First-principles data

Q: What does DFT-PBEsol give for the V_Ge× defect (site 3 of 6) in SnGe₆ [R-3m] (cell size N_atoms = 42)?
A: The electronic DOS in a window of about ±0.4 eV centered on the Fermi energy is 0.201 states/eV per atom.

Task: estimate the DFT-r2SCAN result for the Cd_Co defect in L21 Co₂FeSi (sublattice concentration 1/16).
Answer: electronic DOS in a window of about ±0.4 eV centered on the Fermi energy 0.484 states/eV per atom, spin polarisation of the electronic states near the Fermi level -43.89 %, net μ_spin per cell 46.12 μB and maximum atom-resolved spin moment 3.085 μB